| formula | symmetry | method | result |
|---|---|---|---|
| tetragonal V$_2$IrSi$_2$ | P4/mbm, #127 | r2SCAN meta-GGA | mean Bader effective charge Q$_B$ of V 1.09 e; mean Bader effective charge Q$_B$ of Ir -2.30 e; mean Bader effective charge Q$_B$ of Si 0.06 e |
| orthorhombic Y$_6$NiPt | Pmc2$_1$, #26 | r2SCAN meta-GGA | mean Bader effective charge Q$_B$ of Y 0.94 e; mean Bader effective charge Q$_B$ of Ni -2.67 e; mean Bader effective charge Q$_B$ of Pt -2.99 e |
| trigonal Rb$_3$PuV$_2$O$_8$ | P$\bar{3}$m1, #164 | r2SCAN+U | mean Bader effective charge Q$_B$ of Rb 0.87 e; mean Bader effective charge Q$_B$ of Pu 2.21 e; mean Bader effective charge Q$_B$ of V 2.25 e; mean Bader effective charge Q$_B$ of O -1.16 e |
| trigonal RbKAu$_2$Te$_2$ | P$\bar{3}$m1, #164 | r2SCAN+rVV10 | mean Bader effective charge Q$_B$ of Rb 0.79 e; mean Bader effective charge Q$_B$ of K 0.80 e; mean Bader effective charge Q$_B$ of Au -0.43 e; mean Bader effective charge Q$_B$ of Te -0.36 e |